{"formula": "IrPt₃", "sg": "P4/mmm, tetragonal", "case": "+1.2% [100]/[001] shear strain", "xc": "GGA-PBE", "density of states within about 0.2 eV of the Fermi level [states/eV per atom]": 1.710, "energy relative to the unstrained cell [meV/atom]": 0.710, "shear stress [GPa]": 1.238}
{"formula": "ordered Hf₀.₇₅Ti₀.₂₅Se₂", "sg": "P-4m2, tetragonal", "xc": "MACE-MPA-0+D3(BJ) (machine-learned potential)", "remark": "without LO-TO splitting", "highest zone-center phonon frequency [cm⁻¹]": 231}